Computed values

Formula; Space group; System; Functional; Result
trigonal C2 N2 Nb3 Zr1; P3m1, trigonal; -; r²SCAN+SOC; mean atomic volume 12 Å³/atom
CuGePS; R3m; +3.38% shear strain between [1-100] and [11-20]; LDA; calculated electronic band gap 0.0 eV